According to HSEsol, CaMn2O4 [C2/c] has a net magnetic moment of 0.00 μB per atom.
According to PBE, tetragonal MnNV [I4_1md] (uniaxially strained by +3% along [100]) (remark: doubtful) has a net magnetic moment of 0.35 μB per atom.